Simulation summary

Calculations on a Zr atom (bonded to 4 N, and to O of the surface) of intact adsorbed Zr(NMe2)4 on amorphous HfO2 surface at a coverage of 6.7 OH per nm² (0.84 nm⁻² coverage) with PBEsol ΔSCF on r2SCAN+rVV10 geometries (remark: its lab check passed, but had no case like this; one small patch, and a learned potential made the glass; its calibration, in a metal, may not carry over; at best metastable, as a reacted form is lower; a bond of the surface opens; less sure for a transition metal in a compound) yield a Zr 3d5/2 binding energy (referenced to the vacuum level of the adsorbate-free surface, calibrated to one measured line) of 184.84 eV.

With HSE06-D3(BJ)//r2SCAN+rVV10 with a ωB97M-V cluster correction, we obtain for the etch step (*Si)3Si• + FNO(g) → (*Si)3SiF + NO(g) (the dangling bond taking F from FNO) on Si(111):H (1 H per top Si) (cell area 1.15 nm²) (remark: r2SCAN+rVV10 missed its lab check on barriers; no saddle was found; other bonds change too; semilocal DFT tends to lower or remove radicals' barriers) an overall barrier height (greatest energy of any state above any preceding one, desorption steps included) of 0.50 eV.

With RPBE ΔSCF on r2SCAN+rVV10 geometries, we obtain for a surface Ru atom (bonded to 9 Ru, and to Cl of the adsorbate; 1.2 Å below the adsorbate-free surface's top heavy atom; one of 2 alike) beside intact adsorbed ZrCl4 on Ru(0001), with a quarter layer of O in hcp hollows (2×2) (coverage 0.99 per nm²) (remark: its lab check passed, but had no case like this) a Ru 3d5/2 core-level binding energy (CLBE, Fermi-level reference, aligned to one measured peak) of 279.72 eV and a Ru 3d5/2 CLS relative to the substrate component of -0.28 eV.

Calculations on a complex of H with a Si dangling bond (back-bond atoms: Ge, O, Si) near the interface of HfO2/SiO2 on Si0.5Ge0.5(001) held at the in-plane lattice constant of Si (0.6 Å below interface 1 on the Si0.5Ge0.5 side, top SiO2/Si0.5Ge0.5(001) interface) with HISS (remark: one site in one model; a lower structure may be missing; the same calculation in HSE06 missed its lab check) yield an E_pass (vs. H2 molecules, EF at Si0.5Ge0.5 midgap, exothermic if negative) of -1.34 eV.

With r2SCAN+rVV10, we obtain for initially bare amorphous InGaZnO4, after adsorbing 12.0 H per nm² (1.16 nm² cell) (remark: a rebuilt layer, which a real surface needn't reach; from a provisional projection; one patch of a glass that a learned potential made) a mean ICOHP of the intact back bonds to Ga, Zn before the modification (lifted surface O bonded to 1 H of the added atoms) of -4.33 eV and a mean ICOHP of the intact back bonds to Ga, Zn after the modification (lifted surface O bonded to 1 H of the added atoms) of -3.50 eV.

Calculations on a C interstitial defect in bcc Nb (lowest-energy structure on the migration pathway) with DFT-r2SCAN (remark: the same calculation in PBEsol missed its lab check) yield a minimum principal component of the elastic dipole tensor (positive = expansive) of 7.9 eV, a P2, elastic dipole tensor eigenvalue with P1 ≤ P2 ≤ P3 (positive for expansion) of 7.9 eV and a maximum eigenvalue of the elastic dipole tensor Pij (positive = expansive) of 14.9 eV.

Calculations on B on Si's site next to interstitial O in beta-Si3N4 in P63/m (charge -1, atom: N with 1 O at 1.52 Å, 1 B at 1.65 Å and 2 Si at 1.79 to 1.87 Å, 1.5 Å from the defect) with HSE06 ΔSCF on r2SCAN geometries (remark: such values missed their lab check) yield a nitrogen 1s core-electron binding energy minus its value at the same site in the defect-free lattice of 1.49 eV and a ΔEB(N 1s) relative to the perfect-crystal N site average of 1.59 eV.

With r2SCAN ΔSCF on r2SCAN+rVV10 geometries, we obtain for a C atom (in CH3; bonded to 3 H, and to Al and 2 Ni of the surface) of reacted InMe3 (split into C2H6In (on Al and Ni) and CH3 (on Al and Ni)) on clean (110)-oriented NiAl surface (1.08 nm⁻² coverage) (remark: its lab check passed, but had no case like this; other products may be lower) a C 1s core-level binding energy (CLBE, Fermi-level reference, aligned to one measured peak) of 284.03 eV.

Calculations on the gas-phase reaction PdCl → Pd + Cl with a collision-limit estimate on CCSD(T)//PBE0-D3(BJ) (remark: not checked against measurements) yield a log₁₀ of the upper-bound high-pressure-limit rate coefficient in s⁻¹ at 200 °C of -16.2, a log₁₀ of the upper-bound high-pressure-limit rate coefficient in s⁻¹ at 300 °C of -10.9 and a log₁₀ of the upper-bound high-pressure-limit rate coefficient in s⁻¹ at 400 °C of -7.2.

Calculations on a B atom occupying a Si lattice site adjacent to a C atom occupying an O lattice site in α-quartz SiO2 in P3_221 (charge-state-specific ground-state geometry) with DFT-HSE06 (remark: the supercell may bias an open shell's anisotropy; not checked against measurements) yield a P_min (q = 0), lowest principal value of the elastic dipole tensor Pij (P > 0 for expansion) of -17.1 eV, a second-largest principal component of the elastic dipole tensor for charge state 0 (positive if the defect expands the lattice) of 0.0 eV and an elastic dipole tensor, max. principal value (q = 0, > 0 for expansion) of 7.8 eV.

Calculations on a C interstitial defect in 2H-AlN (charge +1, spin 1/2, about Cs symmetry, nucleus: Al with 3 N at 1.85 to 1.86 Å and 1 C at 1.95 Å, 2.72 Å from the atom with the most spin, mean of 2 alike) with PBEsol on HSE06 geometries (remark: the isotropic part lacks core polarization) yield a ²⁷Al isotropic hyperfine coupling constant of 134 MHz and a b(²⁷Al) = (A∥ − A_iso)/2 of 14.6 MHz.

With rev-vdW-DF2, we obtain for Br loss from TiBr3* to give TiBr2* and Br* on the Si-terminated (210) facet of TiSi (axis convention b < c < a) (remark: this method missed its lab check) an activation energy from the adsorbed reactant of 0.48 eV.

Calculations on the reaction Si2H6(g) + H* → SiH3* + SiH4(g) (exchange with a surface group; the molecule's Si atom gives one of its own H atoms to the leaving group, and takes the surface's) at a surface Ge atom next to Si on H/Si(001)-(2×1) (2.36 nm² supercell) with transition-state theory on r2SCAN+rVV10 (remark: not checked against measurements; a higher saddle may lie on the way) yield a lg(k/s⁻¹), adsorbed state → TS, at 800 °C of 4.5.

With DFT-HSE06, we obtain for SrAg2Ge2 in I4/mmm (remark: not checked against measurements) an areal ballistic conductance for transport normal to the (001) plane of 0.534 ×10¹⁵ S/m², an areal ballistic conductance for transport normal to the (100) plane of 0.423 ×10¹⁵ S/m², an areal ballistic conductance for transport normal to the (110) plane of 0.429 ×10¹⁵ S/m², an areal ballistic conductance for transport normal to the (101) plane of 0.443 ×10¹⁵ S/m², an areal ballistic conductance for transport normal to the (111) plane of 0.434 ×10¹⁵ S/m² and a ballistic conductance per area, mean over all planes of 0.465 ×10¹⁵ S/m².

With DD-RSH-CAM, we obtain for interstitial Ni in cubic BAs in F-43m (remark: a lower state may be missing; this method missed its lab check on levels) a 0–0 transition energy for hole capture starting from charge state 0 of 1.24 eV, a relaxation energy for hole capture in charge state 0 of 0.09 eV, a luminescence band maximum for radiative capture of a hole by the defect with charge 0 of 1.15 eV and an emission FWHM at 300 K for hole capture in charge state 0 of 0.16 eV.

With r2SCAN+rVV10, we obtain for a Sn atom occupying a Se lattice site in monoclinic As2Se3 in P2_1/c (Wyckoff position 4e, coordinated by 2 As at 2.41 Å on average) a shortest Sn–Se bond length, q = +2 of 2.79 Å, a magnitude of the Sn displacement from its lattice site for defect charge +2 of 1.68 Å, a shortest Sn–As bond length, q = +1 of 2.76 Å, a magnitude of the Sn displacement from its lattice site for defect charge +1 of 0.68 Å, a shortest Sn–As bond length, q = 0 of 2.77 Å and a magnitude of the Sn displacement from its lattice site for defect charge 0 of 0.68 Å.

Calculations on the Langmuir–Hinshelwood step HCOOH* + F* → HCOO* + HF* on the (110) surface of Mo precovered with 7.1 F per nm² (supercell area of 1.12 nm²) with rev-vdW-DF2 (remark: this method missed its lab check on clean surfaces' barriers; the layer rearranges into a higher form than its reference, and a lower one may exist; an adsorbed state may be short-lived) yield a reverse barrier referenced to the products adsorbed separately of 0.10 eV.

Calculations on gaseous (CH2SiH3)2 (name: 1,4-disilabutane) with binary-encounter-Bethe (BEB) theory on Hartree-Fock orbitals with an ωB97M-V threshold (remark: not checked against measurements) yield a σ_ion (total, electron impact, 100 eV) of 12.9 Å², a σ_ion (total, electron impact, 200 eV) of 9.81 Å², a σ_ion (total, electron impact, 500 eV) of 5.55 Å² and a σ_ion (total, electron impact, 1000 eV) of 3.31 Å².

With ωB97M-V//PBE0-D3(BJ), we obtain for the gas-phase reaction IrCl(PF3)2 + SiH4 → IrH(PF3)2 + SiH3Cl (remark: not checked against measurements) a ΔH_298K for the reaction of 35.3 kJ mol⁻¹, a reaction Gibbs free energy at 298 K and 1 bar of 25 kJ mol⁻¹, a reaction Gibbs free energy at 500 K and 1 bar of 18 kJ mol⁻¹ and a reaction Gibbs free energy at 700 K and 1 bar of 10 kJ mol⁻¹.

Calculations on the reaction SiH3SiH* → SiH3* + SiH* on Ru/Si-terminated CsCl-type RuSi(110) with rev-vdW-DF2 yield a Si–Si separation in the transition state of the bond undergoing scission of 4.07 Å, a modulus of the imaginary harmonic frequency of the transition structure on a rigid slab of 58 cm^-1, a total net Bader charge of the adsorbed species in the TS geometry of 0.31 e and a zero-point energy correction to the forward activation energy of -0.03 eV.

Calculations on Al(CH3)2F* -> Al(CH3)2* + F* on γ-TiAl(110) with Al termination with rev-vdW-DF2 (remark: this method missed its lab check; the top lies below the separated reactants or products) yield an activation energy from the adsorbed reactant of 0.53 eV and an apparent activation energy relative to the gas-phase reactant of -0.87 eV.

Calculations on the etch step *Ga + *OH + HF(g) → *Ga-F + H2O(g) (HF turning OH into H2O) on hydroxylated β-Ga2O3(010), with 5.8 terminal OH and 5.8 bridging OH per nm² (cell area 1.37 nm²) with HSE06-D3(BJ)//r2SCAN+rVV10 (remark: not checked against measurements; a better way to the gas may need less) yield an energy required to desorb the volatile reaction product of 1.04 eV.

With rev-vdW-DF2, we obtain for the CH3NH2 adsorbate on Ir(111) (remark: this method missed its lab check) an energy of adsorption (negative = exothermic) of -1.53 eV and an energy of formation from CH4(g), NH3(g) and H2(g) of -0.49 eV.

Calculations on wz-GaN with a cation-site Lu concentration of 16.7% ((0001) film, in-plane biaxial strain -1%, a single quasi-random Ga40Lu8N48 configuration) with DFT-r2SCAN (remark: not checked against measurements) yield an electromechanical coupling factor kt² of 2.8 %.